DFT results

With PBE, we obtain for the (010) facet of barium germanide (BaGe) (space group #63) a surface energy γ of 0.2 J/m2.
With r2SCAN, we obtain for the (111) facet of molybdenum rhenium boride (MoReB) (space group #69) a surface energy γ of 3.1 J/m2.
Calculations on the Heusler YPd2Sb (111) surface with r2SCAN yield a surface energy γ of 1.0 J/m2.
With r2SCAN, we obtain for the (20-21) surface of hcp Tc (space group P63/mmc) a surface energy γ of 2.9 J/m2.
With r2SCAN, we obtain for the (170) facet of tungsten molybdenum boride (WMoB) (space group #63) a surface energy γ of 3.3 J/m2.
With r2SCAN, we obtain for the (211) facet of Zr-Zn compound ZrZn (space group #221) a surface energy γ of 1.9 J/m2.
Calculations on the β-Ni3Sb (211) surface (space group #225) (non-spin-polarized) with r²SCAN+rVV10 yield a surface energy γ of 1.6 J/m2.
Calculations on the (001) facet of V-Zn compound VZn3 (space group #123) with r2SCAN yield a surface energy γ of 1.6 J/m2.
With PBE, we obtain for the CaC2-type CeC2 (110) surface a surface energy γ of 0.7 J/m2.
Calculations on the (210) facet of Y-Ni compound YNi (space group #221) (non-spin-polarized) with r2SCAN yield a surface energy γ of 1.4 J/m2.
Calculations on the D022 TiAl3 (110) surface with r2SCAN yield a surface energy γ of 1.9 J/m2.
With r2SCAN, we obtain for the (10-10) surface of MoOs2B (space group P-6m2) a surface energy γ of 3.1 J/m2.